DFT results

[DFT-PBE] orthorhombic NiGe: near-Fermi-level density of states (DOS, window half-width ≈ 0.4 eV) = 0.311 states/eV per atom
[DFT-PBEsol] CGe4Si7 (Cm), gallium-for-germanium substitution (next to 2 Ge and 2 Si), 25% Ga substitution: near-Fermi-level density of states (DOS, window half-width ≈ 0.4 eV) = 0.157 states/eV per atom
[DFT-r2SCAN] Zr2Hf4C3N3 (Cm): near-Fermi-level density of states (DOS, window half-width ≈ 0.4 eV) = 0.215 states/eV per atom
[DFT-PBEsol] CoPdO2 delafossite: near-Fermi-level density of states (DOS, window half-width ≈ 0.4 eV) = 0.330 states/eV per atom
[DFT (LDA)] Au5AgLi2 (C222): near-Fermi-level density of states (DOS, window half-width ≈ 0.4 eV) = 0.237 states/eV per atom, excess enthalpy over a mechanical mixture of I4/mmm LiAg3 and I4/mmm LiAu3 = -16.03 meV per atom
[rev-vdW-DF2] MoNbSe3Te (P3m1): near-Fermi-level density of states (DOS, window half-width ≈ 0.4 eV) = 0.491 states/eV per atom
[DFT-r2SCAN] Ni3CoSi4 (Pm), biaxially strained by +2% in the ordered crystal's own (100) plane: near-Fermi-level density of states (DOS, window half-width ≈ 0.4 eV) = 0.277 states/eV per atom
[DFT-PBEsol] NiPd2PtSi2 (P-4m2), silver-for-platinum substitution, 1 out of 4: near-Fermi-level density of states (DOS, window half-width ≈ 0.4 eV) = 0.459 states/eV per atom
[DFT-PBE] L12 LaSn3 (Pm-3m) (remark: doubtful: the average over energy may be far from the value at the Fermi level itself, and can even change the other way): near-Fermi-level density of states (DOS, window half-width ≈ 0.4 eV) = 0.585 states/eV per atom
[PW91] Rh2Ir (P-3m1), silver-for-iridium substitution, 11.1% Ag doping, in-plane biaxial strain of -1.6%, (0001) orientation (pseudocubic {111}): near-Fermi-level density of states (DOS, window half-width ≈ 0.4 eV) = 1.280 states/eV per atom
[PBE+D3(BJ)] Li2F (P-3m1), C substituting for F, 1 in 9: near-Fermi-level density of states (DOS, window half-width ≈ 0.4 eV) = 0.188 states/eV per atom
[DFT-PBE] Re2LaSiC (Cmcm): near-Fermi-level density of states (DOS, window half-width ≈ 0.4 eV) = 0.542 states/eV per atom
[DFT-PBE] Pd2SrGe2 (I4/mmm), neutral palladium on the germanium site, 25-atom host supercell: near-Fermi-level density of states (DOS, window half-width ≈ 0.4 eV) = 0.538 states/eV per atom
[DFT-PBE] ScNi2 (Fd-3m) (remark: doubtful: the average over energy may be far from the value at the Fermi level itself, and can even change the other way): near-Fermi-level density of states (DOS, window half-width ≈ 0.4 eV) = 0.795 states/eV per atom
[DFT (LDA)] SnAuY (P6_3mc), cadmium-for-gold substitution, 8.33% Cd substitution: near-Fermi-level density of states (DOS, window half-width ≈ 0.4 eV) = 0.272 states/eV per atom
[DFT-PBE] Pt3Te4S2 (R3): near-Fermi-level density of states (DOS, window half-width ≈ 0.4 eV) = 0.302 states/eV per atom
[DFT-r2SCAN] Ni4CuAl5 (P4/m): near-Fermi-level density of states (DOS, window half-width ≈ 0.4 eV) = 0.353 states/eV per atom
[DFT-PBE] MoHfC (P31m), boron-for-carbon substitution (site 1 of 2), 1 out of 9: near-Fermi-level density of states (DOS, window half-width ≈ 0.4 eV) = 0.541 states/eV per atom
[r2SCAN+rVV10] delta′-NbN, neutral missing niobium atom, 36-atom host supercell: near-Fermi-level density of states (DOS, window half-width ≈ 0.4 eV) = 0.235 states/eV per atom
[DFT-PBEsol] Ag13Mg3 (P4mm), cadmium-for-silver substitution (site 8 of 9), 1 out of 26 (remark: doubtful): near-Fermi-level density of states (DOS, window half-width ≈ 0.4 eV) = 0.236 states/eV per atom
[AM05] Ir3V (I4/mmm), gold-for-iridium substitution (site 2 of 2), 1 out of 24: near-Fermi-level density of states (DOS, window half-width ≈ 0.4 eV) = 0.800 states/eV per atom
[LAK] Rh2As (Fm-3m): near-Fermi-level density of states (DOS, window half-width ≈ 0.4 eV) = 0.354 states/eV per atom
[PBE+D3(BJ)] Mo2SeTe3 (Pm): near-Fermi-level density of states (DOS, window half-width ≈ 0.4 eV) = 0.361 states/eV per atom
[DFT-PBEsol] SrCa6Pb (P4/mmm): near-Fermi-level density of states (DOS, window half-width ≈ 0.4 eV) = 0.890 states/eV per atom